V5Se8 (space group C2/m), (20-1) surface plane by r²SCAN (remark: on (20−1), next to V) → r2SCAN E_act for surface dissociation of N2 (gas-phase initial state) 3.17 eV, kinetic barrier to dissociation of surface-bound N2 with the r2SCAN meta-GGA 4.08 eV, ETS(N2 dissociation, r²SCAN) 3.169 eV
YMg4Ga2 (space group P42/mnm), (211) surface plane by r²SCAN (remark: on (211), next to Ga, Mg and Y) → r2SCAN E_act for surface dissociation of N2 (gas-phase initial state) 0.07 eV, r2SCAN final-state (FS) energy of N2 split into neighbouring adsorbates -1.10 eV
EuIn2 (space group P63/mmc), (0001) surface by r²SCAN (remark: on the Eu side of (0001), next to Eu and In) → r2SCAN E_act for surface dissociation of N2 (gas-phase initial state) 2.29 eV, kinetic barrier to dissociation of surface-bound N2 with the r2SCAN meta-GGA 2.88 eV, ETS(N2 dissociation, r²SCAN) 2.288 eV, r2SCAN final-state (FS) energy of N2 split into neighbouring adsorbates 2.24 eV
Zr3InN (space group Pm-3m), (100) surface plane by r²SCAN (remark: on the Zr2N side of (100), with the saddle 2.96 eV below the gas) → r2SCAN E_act for surface dissociation of N2 (gas-phase initial state) 0.00 eV
Ru3Os2ZnSi4 (space group P4/mmm), (001) surface plane by r²SCAN (remark: on the Os side of (001), with the saddle 0.26 eV below the gas) → r2SCAN E_act for surface dissociation of N2 (gas-phase initial state) 0.00 eV
Mn5Al (space group Cmmm), (010) surface plane by r²SCAN (remark: on the Mn side of (010), with the saddle 0.17 eV below the gas) → r2SCAN E_act for surface dissociation of N2 (gas-phase initial state) 0.00 eV
θ-CuAl2 (space group I4/mcm), (110) surface plane by r²SCAN (remark: on the second side of (110), nearest to Al) → r2SCAN E_act for surface dissociation of N2 (gas-phase initial state) 0.98 eV, r2SCAN final-state (FS) energy of N2 split into neighbouring adsorbates -2.31 eV
La3ZnO (space group Imma), (101) surface plane by r²SCAN (remark: on the LaZn side of (101)) → r2SCAN E_act for surface dissociation of N2 (gas-phase initial state) 0.00 eV
Nb4CoSi (space group P4/mcc), (211) surface plane by r²SCAN (remark: on (211), with the saddle 2.31 eV below the gas) → r2SCAN E_act for surface dissociation of N2 (gas-phase initial state) 0.00 eV
Sc3CO2 (space group Immm), (010) surface plane by r²SCAN (remark: on (010), next to C and Sc) → r2SCAN E_act for surface dissociation of N2 (gas-phase initial state) 0.85 eV, r2SCAN final-state (FS) energy of N2 split into neighbouring adsorbates 0.58 eV
W2Ga (space group P-3m1), (01-11) surface plane by r²SCAN (remark: on (01−11)) → r2SCAN E_act for surface dissociation of N2 (gas-phase initial state) 0.00 eV
AlB2-type HfB2 (space group P6/mmm), (10-11) surface plane by r²SCAN (remark: on (10−11), next to B and Hf) → r2SCAN E_act for surface dissociation of N2 (gas-phase initial state) 0.23 eV, r2SCAN final-state (FS) energy of N2 split into neighbouring adsorbates -3.44 eV
Nb3Tc (space group P4/mmm), (110) surface plane by r²SCAN (remark: on (110), with the saddle 2.41 eV below the gas) → r2SCAN E_act for surface dissociation of N2 (gas-phase initial state) 0.00 eV
Mo2Al (space group P-3m1), (01-11) surface plane by r²SCAN (remark: on (01−11), with the saddle 0.18 eV below the gas) → r2SCAN E_act for surface dissociation of N2 (gas-phase initial state) 0.00 eV
Gd2Co2AlC (space group Immm), (011) surface plane by r²SCAN (remark: on (011), with the saddle 1.68 eV below the gas) → r2SCAN E_act for surface dissociation of N2 (gas-phase initial state) 0.00 eV
chalcopyrite ZnGeSb2, (110) surface plane by r²SCAN (remark: on (110), nearest to Ge and Zn) → r2SCAN E_act for surface dissociation of N2 (gas-phase initial state) 3.68 eV, ETS(N2 dissociation, r²SCAN) 3.680 eV
MnFeGa2 (space group I4/mmm), (112) surface plane by r²SCAN (remark: on (112), next to Fe, Ga and Mn) → r2SCAN E_act for surface dissociation of N2 (gas-phase initial state) 2.60 eV, kinetic barrier to dissociation of surface-bound N2 with the r2SCAN meta-GGA 2.89 eV, ETS(N2 dissociation, r²SCAN) 2.596 eV, r2SCAN final-state (FS) energy of N2 split into neighbouring adsorbates 1.12 eV